{"compound": "monoclinic ordered Mg0.8Zn0.2O", "space_group": "#12", "system": "V_O× defect (next to 5 Mg and 1 Zn), relative to the pure elements, supercell of 30 atoms", "method": "PBEsol", "E_form [eV]": 6.1}
{"compound": "NaCrSe2", "system": "(11-20) thin film, thickness ≈ 8 Å, indices referred to the ordered cell", "method": "HSE06", "electron affinity χ [eV]": 4.0}
{"compound": "trigonal Sn4Ge7Si", "space_group": "#156", "system": "Si_Ge× defect (site 7 of 7), cell size N_atoms = 36", "method": "r2SCAN", "DOS within ~0.4 eV of E_F [states/eV per atom]": 0.111}
{"compound": "alpha-Fe", "method": "LDA", "DOS within ~0.4 eV of E_F [states/eV per atom]": 1.065, "spin polarisation of the electronic states near the Fermi level [%]": 30.13, "maximum local spin moment [μB]": 2.039, "experimental value": "ordered moment 2.18 μB (for Fe, spin moment, 3d plus 4s, neutron diffraction)"}
{"compound": "hexagonal TaMoS4", "space_group": "#187", "method": "PBE+D3(BJ)", "compression modulus [GPa]": 61}
{"compound": "monoclinic CsRbLi4I6", "space_group": "#12", "method": "PBE", "mean atomic volume [Å³/atom]": 37}
{"compound": "orthorhombic YGaScInN4", "space_group": "#25", "method": "SevenNet-0 (machine-learned potential)", "remark": "doubtful: the cell and its end members may not have kept one structure", "mixing energy relative to Y2ScInN4 and Ga2ScInN4 in the Pmmm structure [meV atom⁻¹]": 15.03}
{"compound": "ferroelectric LiTaO3(11-20) surface", "space_group": "#161", "system": "5.1 Å thick film", "method": "PBEsol", "calculated band gap [eV]": 3.9, "experimental value": "bulk LiTaO3 (R3c): band gap 4.7 eV"}
{"compound": "Si6GeC5", "space_group": "P31m", "system": "neutral Si-on-C antisite (site 1 of 2), 36-atom cell", "method": "HSE06@PBE", "calculated largest eigenvalue gap in the neighborhood of the Fermi level [eV]": 1.550, "calculated HOMO-LUMO energy gap ΔE_HL [eV]": 1.550}
{"compound": "SnSb", "space_group": "P4/mmm", "system": "(100) surface, 18.6 Å film", "method": "PBE", "vacuum work function [eV]": 4.2}
{"compound": "trigonal BaSrHgAs2(11-20) surface", "space_group": "#156", "system": "9.2 Å thick film", "method": "PBE", "valence band maximum below the vacuum level [eV]": 3.8}
{"compound": "Al3InP2Sb2", "space_group": "Cm", "system": "(010) surface, 8.4 Å film", "method": "PBEsol", "electron affinity χ [eV]": 4.0}
{"compound": "trigonal LuYO3(11-20) surface", "space_group": "#156", "system": "3.6 Å thick film", "method": "BLYP", "calculated direct gap E_g,dir [eV]": 3.030}
{"compound": "monoclinic Ga2Al2GeO8(001) surface", "space_group": "#12", "system": "7.6 Å thick film", "method": "PBEsol", "valence band maximum below the vacuum level [eV]": 6.8}
{"compound": "tetragonal ordered MgS0.5Se0.5", "space_group": "#119", "system": "V_S× defect, relative to the pure elements, supercell of 32 atoms", "method": "LDA", "remark": "doubtful: it includes the strain energy of another functional's geometry", "E_form [eV]": 4.4}
{"compound": "tetragonal ordered Sc0.75Al0.25N", "space_group": "#123", "system": "O_i× defect, relative to the pure elements, supercell of 32 atoms", "method": "WC", "remark": "doubtful: it includes the strain energy of another functional's geometry", "E_form [eV]": -0.8}